## NbW₃Se₆Te₂ [Pm, No. 6]
MS1 results
density of states within about 0.4 eV of the Fermi level: 0.303 states/eV per atom

## TaWC [P3̄m1, No. 164]
DFT (PBEsol) results
density of states within about 0.4 eV of the Fermi level: 0.345 states/eV per atom
shear modulus (Hill average): 167.7 GPa
Young's modulus (Hill average): 423.9 GPa
elastic constant C11: 531.1 GPa
elastic constant C12: 163.6 GPa
elastic constant C13: 191.9 GPa

## Hf3TiSe8 [P2/m]
rVV10 results
density of states within about 0.4 eV of the Fermi level: 0.209 states/eV per atom

## Sc4Pt2AgZn [R-3m], neutral Sc-on-Pt antisite, 32-atom cell
optB88-vdW results
density of states within about 0.4 eV of the Fermi level: 0.853 states/eV per atom

## Sc4IrNi2 [R-3m]
HSEsol results
density of states within about 0.4 eV of the Fermi level: 0.425 states/eV per atom

## Zr₁₀Ta₂AsN₁₁ [P1, No. 1]
optB86b-vdW results
density of states within about 0.4 eV of the Fermi level: 0.343 states/eV per atom

## Pt₂PdAl [Fmmm, No. 69], neutral palladium on the platinum site (12-fold site), 32-atom simulation cell
r2SCAN+rVV10+SOC results
density of states within about 0.4 eV of the Fermi level: 0.537 states/eV per atom

## NbAlC [P4/nmm, No. 129], neutral vacant niobium site, 48-atom simulation cell
r2SCAN+D3(BJ)-ATM results
density of states within about 0.4 eV of the Fermi level: 0.422 states/eV per atom

## La3Ir7Pd2 [C2/m], Pt substituting for Ir (6-fold site), 1 in 21
optB88-vdW results
density of states within about 0.4 eV of the Fermi level: 0.783 states/eV per atom

## Sc₂PBi [R3m, No. 160]
HSE06 hybrid DFT results
density of states within about 0.4 eV of the Fermi level: 0.539 states/eV per atom

## Nb₃Mo₄ [R3̄, No. 148]
DFT (PBEsol) results
density of states within about 0.4 eV of the Fermi level: 0.617 states/eV per atom

## MgYZn [P31m, No. 157], substitutional aluminum on the magnesium site, substitution level 1/9
DFT-LDA results
density of states within about 0.4 eV of the Fermi level: 0.717 states/eV per atom

## In₂SnBi₂ [C2/m, No. 12]
DFT-LDA results
remark: doubtful
density of states within about 0.4 eV of the Fermi level: 0.438 states/eV per atom

## Ta₆CrRu [I4/mmm, No. 139], substitutional manganese on the ruthenium site, substitution level 1/4
HSE12s results
density of states within about 0.4 eV of the Fermi level: 0.604 states/eV per atom

## Sr₃Rh₈B₆ [Fmmm, No. 69], substitutional nitrogen on the boron site (5-fold site), substitution level 1/12
r2SCAN meta-GGA results
density of states within about 0.4 eV of the Fermi level: 0.260 states/eV per atom

## Ti₃HfCN₃ [Pm3̄m, No. 221], neutral nitrogen self-interstitial, 32-atom simulation cell
HSE06 hybrid DFT results
density of states within about 0.4 eV of the Fermi level: 0.282 states/eV per atom

## AuCu₃Zn₄ [P4/mmm, No. 123]
r2SCAN+SOC results
density of states within about 0.4 eV of the Fermi level: 0.245 states/eV per atom

## La₃Rh₂In₃ [P1̄, No. 2], neutral vacant indium site (3-fold site), 32-atom simulation cell
vdW-DF2 results
density of states within about 0.4 eV of the Fermi level: 0.638 states/eV per atom

## ThRh₂B₂C [I4/mmm, No. 139], substitutional gallium on the boron site, substitution level 1/10
HSE06 hybrid DFT results
density of states within about 0.4 eV of the Fermi level: 0.154 states/eV per atom

## Co₅Ag₃ [P1, No. 1]
HSE06 hybrid DFT results
remark: doubtful: the cells may be in different spin or electronic states, so their differences needn't come from the stated change
density of states within about 0.4 eV of the Fermi level: 0.290 states/eV per atom
spin polarisation near the Fermi level: -24.63 %
largest spin moment on one atom: 2.216 μB

## PdRhSe3 [R-3]
WC results
density of states within about 0.4 eV of the Fermi level: 0.568 states/eV per atom

## Ti₃Nb₂Ru₆Al [Pmm2, No. 25], substitutional tantalum on the titanium site (next to 8 Ru), substitution level 1/6
DFT (PBEsol) results
remark: doubtful: the average over energy may be far from the value at the Fermi level itself, and can even change the other way
density of states within about 0.4 eV of the Fermi level: 0.661 states/eV per atom

## MoCo₂Al [P4/mmm, No. 123]
HSE06 hybrid DFT results
density of states within about 0.4 eV of the Fermi level: 0.256 states/eV per atom

## V₁₄MoIr [P4/mmm, No. 123], neutral vacant vanadium site (site 5 of 5), 32-atom simulation cell
HSE06 hybrid DFT results
density of states within about 0.4 eV of the Fermi level: 0.945 states/eV per atom